Calculated properties

TaNb3C4 [R-3m], (11-20) surface, 7.9 Å film by vdW-DF-cx => DOS within ~0.2 eV of E_F 0.519 states/eV per atom
KHg2 [Imma, No. 74], (110) facet, 6.5 Å slab by LDA (remark: doubtful) => work function φ 3.06 eV
NbSnS2Se2 [P2/m, No. 10], P-for-S substitution (PS), site fraction 1/8 by MACE-MPA-0 (machine-learned potential) (remark: doubtful: it includes the strain energy of another functional's geometry) => substitution energy E_sub 1.34 eV
hcp Co [P6_3/mmc, No. 194], (0001) facet, 11.9 Å slab by GGA-PBEsol => DOS within ~0.2 eV of E_F 0.856 states/eV per atom, spin polarization near the Fermi level -63.72 %, largest local magnetic moment (spin contribution) 1.692 Bohr magnetons